DFT results

| Formula | Symmetry | Theory | Energy of formation [eV per atom] |
|---|---|---|---|
| Cs₄CaIn₂As₄ | Pccm | r2SCAN | -0.73 |